DFT results

PET-OMAD-S (machine-learned potential) gives Hf$_3$CN$_2$ [P-62m, #189] (remark: without LO-TO splitting) a highest phonon wavenumber at q = 0 (without LO–TO splitting) of 552 cm-1.
PBEsol predicts that Nb$_2$GaC MAX phase (+2.4% biaxial strain in the (11-20) plane) has a min. optical phonon freq. at Γ (imag. as negative) of 75.62 cm-1.
PBEsol predicts that Cu2GaBS4 [I-42m] has a cell volume per atom of 15.9 Å^3/atom.
PBEsol+SOC predicts that SrAg2Te2 [P-3m1] has a directional harmonic mean hole mass ⟨1/m$_h$*⟩⁻¹ of 0.135 mₑ.
r2SCAN+D3(BJ) gives Ga$_2$S$_5$ [C2/m, #12] a mean S NN distance of 2.294 Å.
r²SCAN predicts that V$_5$Ni [Cmmm, #65] (at 1.5 GPa) has a density of states within about 0.2 eV of the Fermi energy of 1.167 states/eV per atom.
MS2 gives RbKAuAs [P2$_1$/m, #11] an electron band mass of 0.33 mₑ.
PET-OMAD-S+D3(BJ) (machine-learned potential) predicts that Ba4MgS5 [R-3m] has a ΔH$_f$ of -2.06 eV per atom.
HSE06 gives RuPtAl2 [P4/mmm] a density of states within about 0.4 eV of the Fermi energy of 0.116 states/eV per atom.
OFR2 predicts that PdAuIn [Imma, #74] has a ΔH$_f$ of -0.33 eV per atom.
vdW-DF-cx predicts that Ga$_3$Al$_2$As$_4$Sb [R3m, #160] (remark: doubtful: the gap is so narrow that the bands may be crossed or inverted) has a computed E$_g$ (direct) of 0.044 eV.
r²SCAN gives RbYO$_2$ [P6$_3$/mmc, #194] a ΔH$_f$ of -3.01 eV per atom.
PET-MAD-S 1.6 (machine-learned potential) predicts that Al$_2$PAs [P-4m2, #115] has a cell volume per atom of 21.7 Å^3/atom.
r²SCAN gives Cs2FBr [R-3m] a cell volume per atom of 36.3 Å^3/atom.
LDA gives orthorhombic VIr a min. optical phonon freq. at Γ (imag. as negative) of 124.6 cm-1.
TASK predicts that WH [P6$_3$/mmc, #194] has a density of states within about 0.2 eV of the Fermi energy of 0.304 states/eV per atom and a Fermi velocity averaged over the Fermi surface of 5.239 10⁵ m/s.